A Hf atom (bonded to 4 N, and to 2 O of the surface) of intact adsorbed Hf(NMe2)4 on bare m-HfO2(001) surface (adsorbed at a surface density of 0.95 × 10¹⁴ per cm²) was studied in PBEsol ΔSCF on r2SCAN+rVV10 geometries (remark: not checked against measurements; the surface is metastable, as it has a lower form; partly dissociated, with a bond stretched by over 18%; includes a rearrangement of the slab; less sure for a transition metal in a compound), where its Hf 4f7/2 CLS (reference: Hf bonded to 4 N in gas-phase TDMAHf) equals 0.84 eV.